Computed values

tetragonal ZrNbSb [I4/mmm] by r²SCAN -> net magnetic moment 0.0 μB per atom
monoclinic BiAuO2 [P21/m] by DD-RSH-CAM with spin-orbit coupling -> computed band gap 2.1 eV
triclinic PdSi29N40 [P1] by r²SCAN (remark: the magnetic order is undecided) -> net magnetic moment 0.0 μB per atom
orthorhombic TiRhAs [Pnma] by HSE06 -> computed band gap 0.0 eV
trigonal Hf2N [P-3m1] by r²SCAN+rVV10 -> computed band gap 0.0 eV
orthorhombic Y5Si3N9 [Cmce], (100) surface plane by r²SCAN (remark: may be polar) -> surface energy 1.6 J/m²
orthorhombic Y2CuGe3 [Fmmm], Sn in dilute solid solution by r²SCAN -> heat of solution of Sn 0.72 eV, heat of solution of Sn at saturation 0.72 eV, change of volume by one atom of Sn 10.4 Å³
monoclinic Cs24Pr7YO24 [Cm], (110) surface plane by r²SCAN (remark: perhaps lowered by a distortion) -> surface energy 0.2 J/m²